First-principles data

Q: What does r²SCAN+rVV10 give for the reaction C2H2(g) → C2H2* (addition to dangling bonds; one C atom bonds to each site) at the two atoms of one dimer (bare Si and bare Si) on otherwise hydrogen-terminated Si(001) 2x1 surface (2.36 nm² supercell)?
A: The change in the pre-reaction adsorption energy on including ZPE is 0.01 eV and the zero-point vibrational energy (ZPVE) correction to the reaction energy of the product relative to the separated reactants is 0.14 eV.

Task: estimate the r²SCAN+rVV10 result for the etch step (*CH2)2(*O)SiF + HCl(g) → (*CH2)2SiClF + *OH (HCl breaking the Si-O back bond; CH2 in place of two of the site's O neighbours) on OH-terminated SiO₂(101) (α-cristobalite, single silanols, 4.9 OH nm⁻²) (cell area 1.63 nm²).
Answer: ZPE(adsorbed reactant state) − ZPE(separated reactants) 0.05 eV and change in zero-point energy from the separated reactants to the product 0.14 eV